Simulation summary

HfSi$_3$O$_8$ (space group Fmm2) / SevenNet-l3i5 (machine-learned potential) / heat of formation -2.91 eV per atom
Al2GaP2As (space group Cm) / AM05 / heat of formation -0.44 eV per atom
Sc4Al3N7 (space group R-3m), R-3m order with 29% unlike pairs / DFT (PBEsol) / heat of formation -1.72 eV per atom
SnHfS$_4$ (space group P$\bar{3}$m1) / PET-OMAD-S+D3(BJ) (machine-learned potential) / heat of formation -1.15 eV per atom
Cd$_2$YNbO$_6$ (space group Fm$\bar{3}$m) / DFT (PBEsol) / heat of formation -1.97 eV per atom
FeCoB$_2$ (space group I$\bar{4}$m2) / DFT (PBEsol) / heat of formation -0.45 eV per atom
ordered Ti$_{0.5}$Hf$_{0.5}$SeTe (space group Pm) / WC (remark: doubtful: it includes the strain energy of another functional's geometry) / heat of formation -0.99 eV per atom
Fe$_2$CoNi (space group R3m) / DFT (r2SCAN) (remark: doubtful: it includes the strain energy of another functional's geometry) / heat of formation 0.04 eV per atom
HfCoNiSi$_2$ (space group F222), F222 configuration / DFT (PBE) / heat of formation -0.73 eV per atom
YTaN$_2$F$_2$ (space group P$\bar{4}$m2) / SevenNet-0 (machine-learned potential) / heat of formation -2.19 eV per atom
NaCaAlAs$_2$ (space group Pmmm) / PBE+D4 / heat of formation -0.04 eV per atom
BaSr$_2$Hf$_3$O$_9$ (space group P4/mmm) / MACE-MPA-0 (machine-learned potential) / heat of formation -3.52 eV per atom
FeMnCuNi (space group Pmmm) / PW91 (remark: not the ground state; doubtful: it includes the strain energy of another functional's geometry) / heat of formation 0.10 eV per atom
ordered ZnSe$_{0.5}$Te$_{0.5}$ (space group P3m1) / AM05 / heat of formation -0.41 eV per atom
PbSnTe$_2$ (space group R$\bar{3}$m) / PET-OMat-S (machine-learned potential) / heat of formation -0.35 eV per atom
Ba$_2$ScNbO$_6$ (space group P4/mmm) / rSCAN / heat of formation -3.35 eV per atom
Al$_3$Ga$_3$WO$_{12}$ (space group R3) / DFT-LDA / heat of formation -2.71 eV per atom
PtNiSTe (space group R3m) / rev-vdW-DF2 / heat of formation -0.16 eV per atom
Sc$_2$AlSb$_3$ (space group P$\bar{6}$m2) / PET-OMat-S (machine-learned potential) / heat of formation -0.49 eV per atom
lutetium niobate (space group P$\bar{4}$m2) / DFT (PBE) (remark: doubtful: it includes the strain energy of another functional's geometry) / heat of formation -2.89 eV per atom
ordered Mg$_{0.2}$Cd$_{0.8}$S$_{0.8}$Se$_{0.2}$ (space group I$\bar{4}$m2) / DFT (PBE) (remark: doubtful: it includes the strain energy of another functional's geometry) / heat of formation -0.74 eV per atom
ReGa$_3$ (space group P4$_2$/mnm) / DFT-LDA (remark: doubtful: it includes the strain energy of another functional's geometry) / heat of formation -0.07 eV per atom
Cu2NiAl (space group F-43m) / PET-OMat-S (machine-learned potential) / heat of formation -0.27 eV per atom
SrTi$_2$HfO$_6$ (space group P4/mmm) / DFT (r2SCAN) / heat of formation -3.00 eV per atom